Calculated properties

Calculations on CuZr$_{12}$Sn$_{3}$O$_{32}$ [I$\bar{4}$3m] with DFT-HSE06 yield a calculated VBM–CBM gap of 2.1 eV. Calculations on LiSc$_{6}$Ir$_{5}$ [Immm] with DFT-r2SCAN yield a volume per atom of 17 Å^3/atom. Calculations on the (11$\bar{2}$1) face of Er$_{3}$CuAl$_{3}$Sn$_{2}$ [P$\bar{6}$2m] with DFT-r2SCAN yield a surface formation energy of 1.1 J/m². With DFT-r2SCAN, we obtain for SrTa$_{2}$Ir$_{2}$ [I4/mmm] a total magnetic moment per atom of 0.0 Bohr magnetons per atom. Calculations on LiTi$_{18}$Ga$_{6}$C$_{6}$ [Cm] (no spin) with DFT-r2SCAN yield a formation enthalpy of -0.6 eV atom⁻¹. Calculations on BaCuTeF [P2$_{1}$/m] (no spin) with r2SCAN+rVV10 yield a theoretical density of 6.38 g/cm³ and a cohesive energy of 4.58 eV atom⁻¹. Calculations on the (010) surface of SmNiGa2 [Cmmm] with RPBE yield an energy of sulfur adsorption with the revised Perdew–Burke–Ernzerhof (RPBE) functional of -2.14 eV. With DFT-r2SCAN, we obtain for Zn at infinite dilution in FeB-type titanium monosilicide a solution energy of Zn of 0.54 eV, an E$_{sol}$(Zn) at the solubility limit of 0.56 eV and a volume change per Zn solute atom of 2.7 Å³. With DFT-r2SCAN, we obtain for the (0 1 0) face of Zr$_{3}$ZnN [Cmcm] (slab: large) a meta-GGA (r2SCAN) adsorption energy for *F of -2.444 eV. Calculations on SrMg [Pm$\bar{3}$m] with DFT-r2SCAN yield a bulk modulus K of 21 GPa. Calculations on Li$_{2}$SnTeO$_{6}$ [Pnn2] with DFT-r2SCAN yield a shear elastic modulus of 64 GPa and a tensile modulus of 162 GPa. Calculations on CrF$_{3}$ (chromium(III) fluoride) [R$\bar{3}$c] with r2SCAN+U yield a volume per atom of 12 Å^3/atom. Calculations on Ce$_{3}$Cr$_{2}$N$_{6}$ [I4/mmm] with DFT-r2SCAN yield a bulk modulus K of 187 GPa. Calculations on Zr$_{2}$TiRh$_{3}$ [Immm] with DFT-r2SCAN yield a volume per atom of 17 Å^3/atom. Calculations on W3Fe3C [Fd-3m] with DFT-r2SCAN yield a calculated VBM–CBM gap of 0.0 eV. Calculations on the (0 0 1) face of Hf$_{2}$NbIn [P4/mmm] with DFT-r2SCAN yield a H$_{2}$O adsorption energy ΔE$_{ads}$ in the molecular state from r2SCAN of -0.82 eV.